cesium manganese tribromide (space group P6₃/mmc), at 300 K; r2SCAN+U+rVV10; median speed (heat carriers along the worst direction): 1.1 km/s; median lifetime (heat carriers along the worst direction): 6.4 ps
ZrAgSn₂ (space group P4/nmm); r²SCAN; electron phonon coupling lambda: 0.44; three lowest branches share of lambda: 15 %; superconducting temperature: 0.51 K; superconducting temperature anisotropic: 0.62 K; superconducting temperature by McMillan's formula: 0.59 K; superconducting temperature by Allen and Dynes formula: 0.60 K
Ca(SCN)₂·4H₂O (space group P3₂21); r2SCAN and r2SCAN+rVV10; static dielectric constant: 6.0
Pd₂Sb (space group Cmc2₁), free carriers (electrons); r2SCAN with spin–orbit coupling (remark: The undoped crystal's own electrons and holes change the coefficient by 10 μV/K or more up to 10²¹ per cm³ at 300 K, up to 10²¹ at 600 K and up to 10²¹ at 900 K, and the second set's often at heavier doping and lower temperature too. Those values, of which some even have their sign reversed, hang on the overlap, and on giving electrons and holes the same relaxation time. HSE06 gives these bands no gap); Seebeck coefficient at 600 K (doping 1e+18 per cm³): 2 μV/K; Seebeck coefficient at 600 K (doping 1e+19 per cm³): 2 μV/K; Seebeck coefficient at 600 K (doping 1e+20 per cm³): 1 μV/K; Seebeck coefficient at 600 K (doping 1e+21 per cm³): 2 μV/K
AgC₂O₂ (space group P2₁/c); r2SCAN+rVV10 (remark: without LO-TO splitting); highest zone-center phonon frequency: 1810 cm-1
SrAu₂O₂ (space group I4₁/amd); r²SCAN; nearest neighbours (Au–O): 2.04 Å; nearest neighbours (Sr–O): 2.44 Å
β-tantalum oxide nitride; r²SCAN; mean linear thermal expansion (100 K): 1.6 ppm/K; mean linear thermal expansion (200 K): 3.2 ppm/K; mean linear thermal expansion (300 K): 4.3 ppm/K; mean linear thermal expansion (400 K): 5.0 ppm/K; mean linear thermal expansion (500 K): 5.3 ppm/K; mean linear thermal expansion (700 K): 5.7 ppm/K
digallium pentatelluride (space group Cmc2₁); r2SCAN+rVV10 and r2SCAN; elastic constant (C11): 69.0 GPa; elastic constant (C12): 16.1 GPa; elastic constant (C13): 10.1 GPa; elastic constant (C22): 32.3 GPa; elastic constant (C23): 8.4 GPa; elastic constant (C33): 28.1 GPa
KSn(C2O4)F (space group P21/c); r2SCAN+rVV10; mean phonon frequency (K): 127 cm-1; mean phonon frequency (Sn): 119 cm-1; mean phonon frequency (C): 954 cm-1; mean phonon frequency (O): 491 cm-1; mean phonon frequency (F): 252 cm-1
barium orthoborate (space group R3̄c), free carriers (electrons); r2SCAN with spin–orbit coupling; Seebeck coefficient at 900 K (doping 1e+18 per cm³): -728 μV/K; Seebeck coefficient at 900 K (doping 1e+19 per cm³): -531 μV/K; Seebeck coefficient at 900 K (doping 1e+20 per cm³): -340 μV/K; Seebeck coefficient at 900 K (doping 1e+21 per cm³): -171 μV/K
scheelite-type samarium(III) arsenate; r²SCAN; rms displacement along one axis at 298 K (Sm): 0.064 Å; rms displacement along one axis at 298 K (As): 0.058 Å; rms displacement along one axis at 298 K (O): 0.080 Å
BaAl(BO3)F2 (space group P-62c), at 300 K; r²SCAN; lattice thermal conductivity within one 100 nm grain (a): 2.7 W/(m K); lattice thermal conductivity within one 100 nm grain (b): 2.7 W/(m K); lattice thermal conductivity within one 100 nm grain (c): 2.1 W/(m K)
Na₂MnCr₂Se₆ (space group C2/m), at 600 K; r²SCAN; lattice thermal conductivity within one 100 nm grain (a): 2.1 W/(m K); lattice thermal conductivity within one 100 nm grain (b): 1.8 W/(m K); lattice thermal conductivity within one 100 nm grain (c): 0.65 W/(m K)
kuksite (Pb₃Zn₃(TeO₆)(PO₄)₂); r²SCAN; isochoric specific heat at 298 K: 0.343 J/(g K)
C10H12CdN4O4 (space group P-1), holes; HSE06 with spin–orbit coupling (remark: The holes are so heavy that they may hop rather than move in bands, which the calculation assumes); Seebeck coefficient at 600 K (doping 1e+18 per cm³): 752 μV/K; Seebeck coefficient at 600 K (doping 1e+19 per cm³): 554 μV/K; Seebeck coefficient at 600 K (doping 1e+20 per cm³): 354 μV/K; Seebeck coefficient at 600 K (doping 1e+21 per cm³): 143 μV/K
MgGa₂Te₄ (space group I4̄), at 300 K; r2SCAN+rVV10; median free path (heat carriers): 78 nm; median speed (heat carriers): 1.6 km/s; median lifetime (heat carriers): 40 ps